DFT results

Crystal, Symmetry, Method, Result
Rb5PdAuO2, P4/mmm, r2SCAN+rVV10, field gradient Vzz (Au) 0.18 ×10²¹ V/m²; field gradient's asymmetry (Au) 0.00; quadrupole coupling size (Au) 2.38 MHz; highest NQR line (Au) 1.19 MHz
RbKHgZnAs2, P3m1, r2SCAN+rVV10, field gradient Vzz (Hg) 57.3 ×10²¹ V/m²; field gradient's asymmetry (Hg) 0.00; quadrupole coupling size (Hg) 537 MHz; highest NQR line (Hg) 268 MHz